hybrid DFT (HSE06) run on Pb₂OF₂ (space group P4₂/mcm) finished: ΔE_f = -1.86 eV per atom
G0W0 from r2SCAN run on anhydrite (CaSO₄) (space group Cmcm) finished: min. E_g^dir (G0W0, r2SCAN start) = 10.20 eV, minimum direct gap minus fundamental gap from G0W0 on top of r2SCAN = 0.52 eV
DFT (r2SCAN) run on I-WCu₂Se₄ finished: r2SCAN high-frequency relative permittivity = 7.30
r2SCAN+rVV10 run on TlAuSe (space group Cmcm) finished: cell volume per atom = 28.1 A^3/atom
r2SCAN+U fit to orders run on LiMoO2 (space group R-3m), transition: Néel finished: Curie-Weiss temperature from energy mapping = -1732 K
hybrid DFT (HSE06) run on LaMnSiN3 (space group Cm) finished: magnetic moment per atom = 0.00 μ_B/atom
hybrid DFT (HSE06) run on Ta₃Sr₂KO₁₀ (space group P4/mmm) finished: magnetic moment per atom = 0.00 μ_B/atom
hybrid DFT (HSE06) run on BeLi₂B₂O₅ (space group C2) finished: cell volume per atom = 7.0 A^3/atom